the gas-phase dissociative ionization e⁻ + InF3(CO) → InF3⁺ + CO + 2 e⁻; r²SCAN-D4//ωB97X-D3(BJ) (remark: not checked against measurements); thermochemical threshold at 0 K 13.08 eV
gas-phase ion-pair formation e⁻ + Hf(MeCp)(NMe2)2 → Hf(NMe2)2⁺ + MeCp⁻ + e⁻; B2GP-PLYP-D3(BJ)//ωB97X-D3(BJ) (remark: not checked against measurements); thermochemical threshold at 0 K 8.34 eV